Simulation summary

| crystal | space group | case | theory | result |
|---|---|---|---|---|
| IrPtSi2 | Pmn21, #31 | uniaxial strain ∥ [010]: -2.25% | PBEsol | longest Pt–neighbour distance in the first coordination sphere 3.001 Å; mean transverse strain ε_trans 0.612 % |
| PtPd2NiSi4 | Pm, #6 | biaxial ε_∥ = +0.8%, (100) plane | PBE | longest Pt–neighbour distance in the first coordination sphere 2.940 Å; strain perpendicular to the (100) plane -0.597 % |
| WPtS2Se2 | C2/m, #12 | under 3 GPa | r²SCAN+rVV10 | longest Pt–neighbour distance in the first coordination sphere 2.539 Å; relative volume change -6.425 % |
| PtIrGeSi | Pmn21, #31 | uniaxial strain ∥ [010]: -1% | PBEsol | longest Pt–neighbour distance in the first coordination sphere 3.028 Å; mean transverse strain ε_trans 0.323 % |
| Pt2NiAg2Cu7 | Pmm2, #25 | biaxial ε_∥ = +2%, (001) plane | LDA | longest Pt–neighbour distance in the first coordination sphere 2.694 Å; strain perpendicular to the (001) plane -2.963 % |
| PtPdGeSi | Pmc21, #26 | uniaxial strain ∥ [001]: +0.8% | r²SCAN | longest Pt–neighbour distance in the first coordination sphere 2.957 Å; mean transverse strain ε_trans -0.263 % |
| PtPdNi2Si4 | Pm, #6 | biaxial ε_∥ = +2.4%, (100) plane | PBEsol | longest Pt–neighbour distance in the first coordination sphere 2.910 Å; strain perpendicular to the (100) plane -2.009 % |
| ZrPtS4 | P2/m, #10 | biaxial ε_∥ = -1.5%, (100) plane | PBE+D3(BJ) | longest Pt–neighbour distance in the first coordination sphere 2.446 Å; strain perpendicular to the (100) plane 1.224 % |
| Pt2SnSi | Pmn21, #31 | - | r²SCAN | longest Pt–neighbour distance in the first coordination sphere 2.987 Å |